Simulation summary

With rev-vdW-DF2, we obtain for SiI₂CH₂CHCH₂ adsorbed on RhSi(011) (MnP type, b < a < c setting) with Si termination (remark: this method missed its lab check; some starts fell apart, so it may be short-lived) a formation energy (against CH4(g), SiH4(g), HI(g) and H2(g)) of -0.85 eV.
With rev-vdW-DF2, we obtain for a (211)-oriented surface of PtAl₂ (space group Fm3̄m) (remark: not checked against measurements; the surface reconstructs far from this termination) a surface energy of 1.51 J/m2.
Calculations on a pair of neutral C and Ta atoms in vacuum (lowest electronic state found, head-on collision, by centre-of-mass energy) with scalar-relativistic ωB97M-V (remark: not checked against measurements) yield a distance of closest approach (at 300 eV) of 0.637 Å, a distance of closest approach (at 1000 eV) of 0.4371 Å and a distance of closest approach (at 3000 eV) of 0.2903 Å.
Calculations on B at the Σ3 (111)[1-10] symmetric tilt grain boundary (coherent twin) in fcc Rh (1.33 solute atoms per nm²) with GGA-PBEsol (remark: the same calculation in r2SCAN missed its lab check; the solute's site lies off the boundary plane) yield a segregation energy from its most stable site in bulk Rh (negative if bound) (most stable site) of 0.00 eV.
Calculations on a surface O atom (bonded to 2 H and In; donating an H bond to O; 0.2 Å above the adsorbate-free surface's top heavy atom) beside intact adsorbed SiHCl3 on a-InGaZnO₄ (6.9 OH/nm²) (coverage 0.86 per nm²) with r2SCAN on r2SCAN+rVV10 geometries (remark: one small patch, and a learned potential made the glass; the surface is metastable, as it has a lower form; at best metastable, as a reacted form is lower; a bond of the surface opens) yield a Bader charge of O (ground state) of -1.32 e and a Bader charge of O (with the core hole, counting its charge) of -0.83 e.
With harmonic transition-state theory on RPBE//rev-vdW-DF2, we obtain for the SiF₂CH₃* → CH₃* + SiF₂* reaction on nickel-terminated δ-Ni₂Si(100) (axes b < a < c) (remark: no saddle was found on the path) a log10 of the forward rate constant in s⁻¹ (200 °C) of 8.0, a log10 of the forward rate constant in s⁻¹ (300 °C) of 9.1, a log10 of the forward rate constant in s⁻¹ (400 °C) of 9.8 and a log10 of the backward rate constant in s⁻¹ (300 °C, per site at unit coverages) of 12.7.
With HSE, we obtain for oxygen vacancy near the Al₂O₃/GaN(0001) interface (1.1 Å into the amorphous Al2O3 from interface 2, the N face, (000-1), of GaN against Al2O3, at a site bonded to 3 Al) (remark: one site in one model; one charge is only metastable; the glass itself may hold the carrier; the defect moves or rebonds away from this site; this method missed its lab check) a transition level above valence band of GaN (0/-1) of 3.77 eV, a transition level below conduction band of GaN (0/-1) of -0.56 eV, a transition level above valence band of amorphous Al2O3 (0/-1) of 5.10 eV and a transition level below conduction band of amorphous Al2O3 (0/-1) of 0.34 eV.
Calculations on the gas-phase dissociation AlCl(OtBu)⁺ (rearranged) → AlCl + OtBu⁺ (rearranged) with ωB97M-V//ωB97X-D3(BJ) (remark: not checked against measurements; unsure, as CCSD(T) disagrees) yield a dissociation energy at 0 K of 1.69 eV.
With RPBE, we obtain for the Ti atom adsorbed on the Al-terminated (001) surface of D0_22 Al₃Ti (ideal cut, lowest-energy termination) (remark: the same calculation in r2SCAN missed its lab check on pure metals' adatoms; its lowest form is Ti on Al's site plus Al adatom; uses lower magnetic states in which it wasn't relaxed) a migration barrier of 1.60 eV, an activation energy of diffusion, formation plus migration (stoichiometric crystal at 300 °C) of 3.14 eV and a migration barrier counted from the lowest metastable state on its path of 0.91 eV.
Calculations on HCl adsorption on AlN(0001) covered by OH on 0.75 and H₂O on 0.25 of the top Al atoms (coverage 1.00 per nm², intact) with HSE06-D3//r2SCAN+rVV10 (remark: not checked against measurements; the slab has an unscreened polarization field; the surface is metastable, as it has a lower form; at best metastable, as a reacted form is lower in r2SCAN+rVV10) yield an adsorption energy (negative if bound) of -0.21 eV.
With rev-vdW-DF2, we obtain for CH₃CH₂OH* → CH₂CH₂OH* + H* on W(110) (remark: not checked against measurements) a reaction energy (each species adsorbed separately) of -0.59 eV.
Calculations on the gas-phase dissociative electron attachment e⁻ + CoClBr2 → CoClBr + Br⁻ with B2GP-PLYP-D3(BJ)//ωB97X-D3(BJ) (remark: not checked against measurements) yield a thermochemical threshold energy at 0 K of -2.01 eV.
Calculations on the gas-phase reaction HfCl4 + NH3 → HfCl3(NH2) + HCl with PBE0-D3(BJ) yield a magnitude of the transition state's imaginary frequency of 95 cm-1, a N-H distance in the transition state (breaking bond) of 1.686 Å, a Hf-Cl distance in the transition state (breaking bond) of 3.184 Å, a Cl-H distance in the transition state (forming bond) of 1.357 Å and a Hf-N distance in the transition state (forming bond) of 2.049 Å.
Calculations on the H-C pair (Hᵢ–C_{O}) in monoclinic HfO₂ (on the O site with 4 Hf neighbours at a mean 2.20 Å, net spin 1 μB at charge -2 and 0 μB at charge -3) with DD-r2SCAN (remark: one charge is never the lowest (negative U); the pair isn't bound at some charges; the host also self-traps holes; such values missed their lab check) yield a vertical emission energy if radiative (hole capture at charge -3) of 2.71 eV and a vertical photoionization energy (hole release from charge -2) of 4.72 eV.
With r2SCAN+rVV10, we obtain for a 180° ferroelectric domain wall lying in the (101̄0) plane of wurtzite AlP (the zigzag inversion boundary IDB*) a mean bond length of Al (inside a domain) of 2.369 Å, a mean bond length of Al (at the wall) of 2.362 Å and a mean bond length of Al (at the moving wall's transition state) of 2.346 Å.
With HSE06-D3//r2SCAN+rVV10, we obtain for F₂ adsorbed on the α-quartz SiO₂ (0001) surface (9.7 geminal silanols nm⁻²) (coverage 0.70 per nm², reacted: split into OHF (with OH from the surface, unbound) and F (on Si), 1 F-F bond opened) (remark: the same calculation in r2SCAN+rVV10 missed its lab check; other products may be lower) a reactive adsorption energy from the gas (negative if exothermic) of -1.77 eV.
Calculations on the band of the umbrella of SiH3 bonded to Ge (2 modes per cell) at the reacting site after the step Si2H6(g) → SiH3* + SiH3* (at neighbouring atoms of two dimers in one row (bare Ge and bare Ge)) on otherwise H-terminated Si(001)-2×1 (2.4 nm² cell) with r2SCAN+rVV10 (remark: the product may have lower forms) yield a harmonic wavenumber of the band's lowest mode of 845 cm-1 and a harmonic wavenumber of the band's highest mode of 865 cm-1.
Calculations on the gas-phase reaction Rh(cod)Cp → Rh(cyclo[CH2CH2CHCHCH2CHCHCH]) + CpH (cod: 1,5-cyclooctadiene) with ωB97M-V//PBE0-D3(BJ) (remark: not checked against measurements; a ground state's spin is unsure) yield a reaction enthalpy at 298 K of 370.8 kJ/mol.
With PBEsol on rescaled r2SCAN geometries, we obtain for the V_Al–F complex in CuAl₂ (space group I4/mcm) (remark: not checked against measurements) a log10 of the vacancies per host atom needed to trap half of the F (100 °C) of -9.3, a log10 of the vacancies per host atom needed to trap half of the F (400 °C) of -5.5 and a log10 of the vacancies per host atom needed to trap half of the F (800 °C) of -3.7.
With r2SCAN+rVV10, we obtain for the reaction Si-Si + HF → Si-F + H-Si of one molecule with one Si-Si bond in hydrogenated a-SiC containing 42 atom % H (Si₄₀C₄₄H₆₀ supercell) (at one 2.4 Å bond picked as typical, with the attacked Si bonded to 1 H, 1 C and 2 Si, and the leaving Si to 3 C and 1 Si at angles of 89°, 111° and 119° to the bond, at the transition state) (remark: the glass is a bond-switching model; other bonds change too; the highest of 2 saddles) an imaginary wavenumber with the rest of the glass held still of 916 cm-1, a distance from the attacked Si to the leaving Si of 2.73 Å, a distance from the attacked Si to the molecule's F of 2.96 Å, a distance from the molecule's F to the transferred H of 1.50 Å and a distance from the leaving Si to the transferred H of 2.05 Å.
Calculations on Li on the Zr site in t-ZrO₂ with HSE (remark: the host's gap may be too narrow) yield a transition level above valence band (+2/-1) of 1.33 eV, a transition level below conduction band (+2/-1) of 4.40 eV, a transition level above valence band (-1/-3) of 1.82 eV and a transition level below conduction band (-1/-3) of 3.92 eV.
With RPBE//rev-vdW-DF2, we obtain for the reaction SiN(C(CH3)(NCH3))(CH3)* → Me-amd* + Si* on Ru(0001) (Me-amd: N,N'-dimethylacetamidinate) (remark: not checked against measurements) a reaction energy (each species adsorbed separately) of -0.38 eV.
With harmonic transition-state theory on rev-vdW-DF2, we obtain for Al(CH₃)₂Cl₂ dissociation into Al(CH₃)Cl₂ and CH₃ on the Al-terminated (110) surface of γ-TiAl (remark: this method missed its lab check on barriers; no saddle was found on the path) a log10 of the forward rate constant in s⁻¹ (200 °C) of 6.4, a log10 of the forward rate constant in s⁻¹ (300 °C) of 7.3, a log10 of the forward rate constant in s⁻¹ (400 °C) of 8.0 and a log10 of the backward rate constant in s⁻¹ (300 °C, per site at unit coverages) of 5.2.
With rev-vdW-DF2, we obtain for the reaction MoCl2* → MoCl* + Cl* on Mo(110) precovered with 7.1 Cl per nm² (1.12 nm² cell) (remark: this method puts whole depositions too far uphill; the layer rearranges into a higher form than its reference, and a lower one may exist) a reaction energy (each species adsorbed separately) of 0.00 eV.
Calculations on polar orthorhombic (Pca21) Hf₀.₅Zr₀.₅O₂ with Y on 6.25% of the cation sites and compensating vacancies on 1.56% of the O sites ((111) film at 0% biaxial strain, one quasi-random Hf15Zr15Y2O63 cell, single domain, axis 1 the long one and 3 along the polarization as counted from fluorite) with r2SCAN+rVV10 (remark: not checked against measurements) yield a piezoelectric constant e33 of -1.35 C/m², a piezoelectric constant e31 of -1.26 C/m², a piezoelectric constant e32 of -1.54 C/m², a piezoelectric constant e15 of -0.17 C/m² and a piezoelectric constant e24 of 0.66 C/m².
With rev-vdW-DF2, we obtain for cyclo[CH(SiH)CHCHCHCH] on Si-terminated tetragonal MoSi₂(112) (remark: this method missed its lab check; the surface itself rearranges) a formation energy (against SiH4(g), CH4(g) and H2(g)) of 4.41 eV.
With r2SCAN-D4//ωB97X-D3(BJ), we obtain for the gas-phase electron–MoCl₄I collision process yielding the MoCl₃I⁺ fragment ion, a neutral Cl atom and 2 free electrons (remark: not checked against measurements) a thermochemical threshold energy at 0 K of 10.43 eV.
Calculations on Nb on the In site in cubic In₂O₃ (C2-symmetric In site, charge +2) with r²SCAN yield a displacement of Nb from the lattice site of 0.03 Å.
With LC-ωPBE-D3(BJ)/SMD//B3LYP-D4, we obtain for the aqueous cleavage of the Si-N bond of Si(NH2)2F-NHSiH3 (a cluster model of silicon nitride) by HF2⁻ (3 further explicit waters, etchant at 1 mol/L, an alternative to the lowest path found, associative path) (remark: this method missed its lab check; ωB97M-V's Si-N barriers are far below those from measured etch rates) a Gibbs energy barrier at 25 °C (largest rise from the reactants or any minimum reached first) of 66.2 kJ/mol.
Calculations on the third transition state in the aqueous cleavage of the Si-N bond of Si(NH2)3-NHSiH3 (a cluster model of silicon nitride) by F⁻ (3 further explicit waters, etchant at 1 mol/L, associative path; at this point: Si-N breaks) with B3LYP-D4/C-PCM yield a Si-N distance (bond to the leaving group) of 2.420 Å and a magnitude of the imaginary frequency of 152 cm-1.
With ωB97X-D3(BJ), we obtain for gaseous Ru(cyclo[CH2CHCHCHCHCH])(cymene) (cymene: p-cymene) a dipole moment of 1.97 D.
Calculations on the reaction I(g) → I(surface) on initially bare Ir(111), after adsorbing 3.9 I per nm² (0.76 nm² cell) with rev-vdW-DF2//r2SCAN+rVV10 (remark: r2SCAN+rVV10 missed its lab check) yield a mean reaction energy (from zero up to this coverage) of -2.99 eV.